Computed values

## orthorhombic Ag10PtAu [Fmmm]
PET-OMat-S (machine-learned potential) results
V/N: 18 A^3/atom

## monoclinic Ca6Al2C [C2/m]
PBEsol results
V/N: 28 A^3/atom